Q: What does optB88-vdW give for Mg₅PdIn₂ in I4/mmm, #139 (+1% biaxial strain in the (001) plane, other dimensions held) (remark: doubtful)?
A: The electronic DOS in a window of about ±0.2 eV centered on the Fermi energy is 0.332 states/eV per atom.

Task: estimate the PBEsol result for AgInSn in F-43m, #216.
Answer: atomic volume 25.1 A^3/atom

Q: What does HSE06 give for Zr₂Ti₂Zn in Cmmm, #65?
A: The electronic DOS in a window of about ±0.2 eV centered on the Fermi energy is 0.774 states/eV per atom.

Task: estimate the HSE06 result for ordered In₀.₅Al₀.₅P₀.₂₅As₀.₇₅ in Cmmm, #65 (at 8 GPa).
Answer: calculated electronic band gap 0.00 eV

Q: What does SCAN give for TaC in P-62m, #189?
A: The electronic DOS in a window of about ±0.2 eV centered on the Fermi energy is 0.598 states/eV per atom.

Q: What does PBEsol give for WCu4 in R-3m?
A: The atomic volume is 12.5 A^3/atom.

Task: estimate the PET-MAD-S 1.6 (machine-learned potential) result for Mg3Hg3Se4Te2 in P3m1 (at 3 GPa).
Answer: atomic volume 28.4 A^3/atom

Q: What does PET-OMAD-S (machine-learned potential) give for Mg2Ni2Si3 in C2/m (+2% uniaxial strain along [100])?
A: The atomic volume is 14.1 A^3/atom.

Q: What does HSE06 give for SrY2Se4 in P2/m?
A: The atomic volume is 30.3 A^3/atom.

Q: What does r2SCAN give for S in C2/c, #15?
A: The mh* (harmonic average over directions) is 0.615 mₑ.

Q: What does B3LYP give for ordered Cd₀.₅Hg₀.₅S in Pmc2₁, #26?
A: The calculated electronic band gap is 1.53 eV.

Q: What does LDA give for Hf2Mo3 in R-3m?
A: The calculated electronic band gap is 0.00 eV.

Task: estimate the EAM (force field) result for Ag₃Cu₇ in C2/m, #12.
Answer: frequency of the lowest Γ-point optical mode (negative values denote imaginary frequencies) 47.50 cm^-1

Task: estimate the PBEsol result for Ta3WB3 in R3m.
Answer: atomic volume 12.7 A^3/atom

Q: What does PET-MAD-S 1.6+D3(BJ) (machine-learned potential) give for BaVAsO₆ in P-31c, #163?
A: The GH is 44.80 GPa, the Young's modulus E in the Hill approximation is 118.5 GPa, the highest zone-center phonon frequency of the computed cell is 736.1 cm^-1, the E − E(P312 ordering) is -0.308 meV/atom, the νH is 0.323 and the isotropic aggregate VP is 5.934 km/s.

Task: estimate the EAM (force field) result for Mo₂Co in I4/mcm, #140 (-1.5% uniaxial strain along [110]).
Answer: atomic volume 14.2 A^3/atom

Task: estimate the HSE06 result for Fe3Pt12Al in P4/mmm (+2.25% biaxial strain in the (001) plane) (remark: doubtful).
Answer: strain-induced change in total energy 13.12 meV/atom and direction-averaged in-plane stress σip (positive for tension) 5.977 GPa

Task: estimate the MACE-MPA-0 (machine-learned potential) result for La₆AsP₄Bi in C2/m, #12 (remark: without LO-TO splitting).
Answer: highest Γ-point phonon frequency 241 cm^-1

Q: What does HSE06 give for ordered Ba₂HgAs₀.₅P₁.₅ in P1, #1 (Cm order with 44% unlike pairs)?
A: The atomic volume is 31.0 A^3/atom.

Task: estimate the PBEsol result for Co₃Cu₇ in C2/m, #12.
Answer: electronic DOS in a window of about ±0.2 eV centered on the Fermi energy 1.019 states/eV per atom, electron spin polarization in an energy window around EF -66.61 % and maximum local spin moment 1.548 μB

Task: estimate the DD-RSH-CAM result for K₂CdTiO₄ in I-4, #82 (+3.38% shear strain between [001] and [110]).
Answer: calculated lowest direct bandgap 6.823 eV

Task: estimate the MACE-MPA-0 (machine-learned potential) result for WMnFeGa in P-42m.
Answer: speed of sound (shear waves, polycrystal) 2.626 km/s and elastic-constant Debye temperature TD 371.2 K

Task: estimate the PBEsol0 result for In₂Ga₂B₄AsP₇ in P1, #1 (P1 order with 32% unlike pairs) (remark: doubtful: a label or description may not fit the structure that was computed).
Answer: calculated electronic band gap 1.67 eV

Q: What does PBEsol give for Ba₂Si₃O₈ in C2/m, #12?
A: The electron band mass is 0.48 mₑ.